hexagonal BaSn5 [#191]
functional: PBEsol
cell volume per atom: 29 A^3/atom

tetragonal ZrO2 [#137], substitutional Nb impurity at the Zr site (NbZr), on 1 of 8 sublattice sites
functional: r2SCAN
calculated maximum gap around the Fermi energy: 3.340 eV
calculated energy separation between the highest filled and lowest empty states: 0.290 eV
experimental value: undoped ZrO2 (tetragonal, P42/nmc): band gap = 5.8 eV